Calculated properties

* GaAlAsBi (space group Pmm2, No. 25): PBEsol0 (remark: doubtful: the k-mesh, or the interpolation on it, may be too coarse) calculated smallest direct gap 0.590 eV
* cubic zinc monoselenide: HSE06@PBE calculated smallest direct gap 2.355 eV; vs experiment: band gap = 2.71 eV (298 K)
* HfZrSe4, two-dimensional (2D) nanosheet: HSEsol calculated smallest direct gap 1.032 eV
* B1 lithium chloride, biaxially strained by +3% in the (111) plane: GW (G0W0@LDA) calculated smallest direct gap 8.777 eV; vs experiment: unstrained LiCl (NaCl structure, Fm-3m): band gap = 9.5 eV (approximate value)